Simulation summary

Task: estimate the PBEsol on r²SCAN+rVV10 geometries result for an unsupported 8-cation-layer Hf0.5Zr0.5O2 (100) slab cleaved from the tetragonal P42/nmc phase (indexed on a 3.6 × 3.6 × 5.2 Å cell, Hf and Zr in alternate planes, with 1 × (O replaced by 2 F) on each face per 37 Å² cell) (remark: not checked against measurements; it may have no barrier to the lower form; rough, as the bare film leaves this phase; only metastable).
Answer: formation energy of the F-substituted slab from the clean slab and HF with loss of H2O, per O replaced by 2 F (negative if favourable) -2.147 eV

Q: What does HSE06-D3(BJ)//r²SCAN+rVV10 give for the reaction H* + H* → H2(g) (recombinative desorption) at two bonded surface atoms (Ga-H and N-H) on otherwise uncovered (11-20) surface of GaN (1.14 nm² cell) (remark: not checked against measurements)?
A: The reaction energy with products at infinite separation is 1.29 eV, the ΔE_rxn (adsorbed products, before desorption) is 1.13 eV and the product desorption energy is 0.17 eV.